[PET-OMat-S (machine-learned potential)] InY4N5 (space group Immm): Hill-averaged shear modulus G_H = 98.85 GPa, E_VRH = 242.8 GPa, Poisson's ratio (Voigt–Reuss–Hill average) = 0.228, polycrystalline P-wave velocity = 6.717 km s⁻¹, v_t (polycrystal) = 3.987 km s⁻¹, elastic Debye temperature θ_D = 539.9 K
[rev-vdW-DF2] FeCrI4 (space group Cm): density of states within about 0.2 eV of the Fermi energy = 1.011 states/eV per atom, spin polarization near the Fermi level = -13.75 %, largest single-site spin moment (m_max) = 3.615 μB
[PET-OMat-S (machine-learned potential)] Pb5C4Ge (space group Imm2): E_form = 1.26 eV atom⁻¹
[PBEsol] AgKCl2 (space group Cm): E_form = -1.09 eV atom⁻¹